DFT results

Within PBE0@PBE, the (001) surface plane of B1 lead sulfide (6.0-Å-thick slab) is found to have a calculated min. direct gap of 2.958 eV. Experimentally, bulk PbS (rocksalt, Fm-3m) has a smallest direct gap of 0.41 eV (300 K, direct).
Within WC, the (100) surface plane of Hg5S4Se (I-4m2, #119) (4.2-Å-thick slab) is found to have a VBM depth below vacuum of 5.52 eV.
The (010) surface plane of orthorhombic copper germanium selenide (5.9-Å-thick slab) was studied in GGA-PBE (remark: doubtful), where its density of states within about 0.2 eV of the Fermi energy equals 0.244 states/eV per atom.
Within GGA-PBE, a film with its surfaces parallel to the (001) planes of palladium (t ≈ 14 Å, outermost Pd atoms replaced with Rh) is found to have an E_vac − E_F of 5.18 eV.
CuSn4 (Ccce, #68) was studied in GGA-PBE (remark: doubtful: it includes the strain energy of another functional's geometry), where its ΔE_f equals 0.04 eV atom⁻¹.
Within PET-OMat-S (machine-learned potential), a Zn substitutional on Mn in Ti2MnOs (Fm-3m, #225) (substitution level 1/8) is found to have a ΔE_sub of -0.05 eV.
The (010) surface plane of M'-yttrium tantalate (5.4-Å-thick slab) was studied in GGA-PBEsol, where its surface energy per unit area equals 0.68 J/m^2.
Within GGA-PBE, the (0001) surface plane of Ni2In3 (P-3m1, #164) (21.1-Å-thick slab) is found to have a calculated electronic band gap of 0.00 eV.
An Al substitutional on Pb in PZT 50/50 (P4mm, #99) (substitution level 1/6) was studied in r²SCAN, where its total spin moment m_s of the cell equals 1 μ_B and its maximum atom-resolved spin moment equals 0.271 μ_B.
Within GGA-PBEsol, a Br substitutional on Se in CdHgSeTe (R3m, #160) (substitution level 1/7) is found to have a lattice constant a of 4.530 Å, a unit-cell edge length c of 21.77 Å, an average of the 4 shortest interatomic distances from the doping site of 3.025 Å and a relative variation of the volume per atom of 2.301 %.
Within SevenNet-0 (machine-learned potential), InGaAl2O6 (R32, #155) is found to have an elastic stiffness c44 of 65.85 GPa, a highest zone-center phonon frequency of the computed cell of 683.0 cm⁻¹, a Poisson's ratio (Voigt–Reuss–Hill average) of 0.332, a polycrystalline longitudinal elastic wave velocity v_l of 7.382 km/s, an isotropic aggregate V_S of 3.706 km/s and an elastic Debye temperature θ_D of 570.7 K.
Within GGA-PBEsol, a film with its surfaces parallel to the (111) planes of nickel diarsenide (t ≈ 10 Å, outermost As atoms replaced with P) is found to have an avg. NN distance r_NN of 2.455 Å, a geometric thickness (center to center of the outermost atoms) of 7.699 Å and a nearest-neighbour separation between a substitutional atom and the host film of 2.432 Å.